Calculated properties

[r²SCAN+rVV10] unsupported 6-cation-layer slab model of the rutile (P42/mnm) TiO2 (100) surface, biaxially strained by +2%, no adsorbates (remark: not checked against measurements; these methods wrongly put other TiO2 phases below rutile): energy relative to the bulk rutile (P42/mnm) phase without strain = 351.4 meV per cation, energy of the equally strained crystal that it was cut from relative to the bulk rutile (P42/mnm) phase without strain = 27.0 meV per cation
[r2SCAN meta-GGA] t-zirconium oxide, titanium at an interstitial site (Ti_i) (remark: this charge state isn't settled): Bader charge on Ti for defect charge state q = +4 = 2.17 e, Bader charge on Ti for defect charge state q = +2 = 1.64 e, Bader charge on Ti for defect charge state q = +1 = 1.45 e, Bader charge on Ti for defect charge state q = 0 = 1.27 e
[HSE06 + transition-state theory with a kT/h prefactor] Ge dangling bond back-bonded to three Ge atoms near the GeO2/Ge(001) interface, 1.5 Å into the Ge from interface 2, total charge 0, reaction: Ge-H → bare Ge + H on a nearby anion (remark: one path at one site in one model; not checked against measurements): log₁₀ of the forward reaction rate (s⁻¹) including zero-point energy at 125 °C = 5.3, log₁₀ of the forward reaction rate (s⁻¹) including zero-point energy at 400 °C = 8.6
[HISS] gallium(III) arsenide, arsenic vacancy defect (VAs), total magnetic moment 1 μB for q = 0 and 0 μB for q = -1 (remark: one charge is never the lowest (negative U); one vibration describes it poorly; such barriers missed their lab check, and real ones can be far lower): classical activation energy for electron capture at charge 0, from the CC diagram = 0.00 eV, Marcus activation energy for electron capture by the defect in charge state 0 = 0.00 eV, nonradiative hole capture barrier in the Marcus approximation, charge state -1 before capture = 0.03 eV
[B2GP-PLYP-D3(BJ)//ωB97X-D3(BJ)] F⁻/AlF3(py) DEA channel (gas phase, AlF2(py) as the neutral fragment), py: pyridine (remark: not checked against measurements): thermochemical onset at 0 K = 3.78 eV
[harmonic transition-state theory on rev-vdW-DF2] the reaction CH2CH* → CH2* + CH* on Ru(0001) (remark: this method missed its lab check on barriers): log10 kf(200 °C) in s⁻¹ = 3.7, log10 kf(300 °C) in s⁻¹ = 5.4, log10 kf(400 °C) in s⁻¹ = 6.7, log10 of the backward rate constant in site⁻¹ s⁻¹ at 300 °C and unit coverages = 1.2
[LAK ΔSCF on r²SCAN geometries] amorphous oxide with a metal composition of In:Ga:Zn = 1:2:1, hydroxyl's O at an O vacancy holding two H (charge +2) (remark: a learned potential made the glass; without the cell's charged background, about 0.2 eV higher per unit of positive charge; some sites include a lasting rearrangement of the glass): average O 1s binding energy shift of 4 sites with respect to the O average in the defect-free film = 1.52 eV, O 1s core-level binding energy shift relative to the O average in the defect-free film (minimum over 4 sites) = 0.98 eV, O 1s core-level binding energy shift relative to the O average in the defect-free film (maximum over 4 sites) = 2.23 eV
[scalar-relativistic r²SCAN] isolated neutral Ga–Se atom pair, lowest-lying state found, classical elastic scattering, repulsive part of the interaction, Se initially at rest, vs. Ga lab kinetic energy (remark: not checked against measurements): nuclear stopping power per unit atomic number density at 188 eV = 354 eV Å², nuclear stopping power per unit atomic number density at 565 eV = 670 eV Å², nuclear stopping power per unit atomic number density at 1883 eV = 1260 eV Å², nuclear stopping power per unit atomic number density at 5649 eV = 1950 eV Å²